Task: estimate the r2SCAN result for rhombohedral CuAlTi$_{2}$O$_{6}$ [R3, No. 146] (-2.25% biaxial (0001) strain at constant perpendicular cell length) (remark: without LO-TO splitting).
Answer: highest zone-center phonon frequency 772 cm⁻¹

Task: estimate the PBE result for rhombohedral SrAl$_{2}$SnO$_{6}$ [R32, No. 155] (remark: without LO-TO splitting).
Answer: highest zone-center phonon frequency 763 cm⁻¹

Task: estimate the PBEsol result for trigonal GaAl$_{2}$PAs$_{2}$ [P3m1, No. 156] (P = 3 GPa) (remark: without LO-TO splitting).
Answer: highest zone-center phonon frequency 431 cm⁻¹

Q: What does PET-OMAD-S+D3(BJ) (machine-learned potential) give for monoclinic Zn$_{6}$SSe$_{5}$ [Cm, No. 8] (remark: without LO-TO splitting)?
A: The highest zone-center phonon frequency is 313 cm⁻¹.